First-principles data

- tetragonal IrRu<sub>3</sub>Hf<sub>2</sub>Y<sub>2</sub> (space group I4mm): MACE-MPA-0 (machine-learned potential) shear modulus (VRH average) 70.27 GPa, Hill-averaged Young's modulus 183.7 GPa, highest zone-center phonon frequency of the computed cell 185.2 cm⁻¹, mixing enthalpy with respect to P4/mmm YHfIr<sub>2</sub> and P4/mmm YHfRu<sub>2</sub> -25.14 meV per atom, ν<sub>H</sub> 0.307, longitudinal wave velocity of the polycrystalline aggregate 4.676 km s⁻¹
- tetragonal CuAgCd (space group I4mm): PET-OMAD-S (machine-learned potential) (remark: doubtful: it relaxed to a cell whose proportions differ from the given one's by over 8%) shear modulus (VRH average) 22.44 GPa, Hill-averaged Young's modulus 62.81 GPa, elastic tensor component C<sub>11</sub> 120.8 GPa, elastic tensor component C<sub>12</sub> 92.24 GPa, elastic tensor component C<sub>13</sub> 103.0 GPa, elastic tensor component C<sub>33</sub> 104.5 GPa